| Formula | System | Method | Remark | Nuclear quadrupole coupling constant C_Q of ⁷¹Ga [MHz] |
|---|---|---|---|---|
| a-InGaZnO4 (low density, 4.75 g/cc) | Ga atom (bonded to 4 O at 1.83 to 1.86 Å), defect-free, melt-quenched sample 7 | HSE06 on r2SCAN geometries | such values missed their lab check; a learned potential made the glass | 9.6 |